Computed values

At the DFT (PBEsol) level, trigonal Y3C2 (No. 164) shows an intrinsic resistivity at 300 K of 47.0 μΩ-cm. At the PBEsol+DMFT level, tetragonal ScTiNi2 (No. 123) shows a largest local d moment surviving at long times in the paramagnet of 0.141 μB, a largest instantaneous d-electron local moment of 1.632 μB and a quasi-particle mass in units of the bare band mass of 1.193.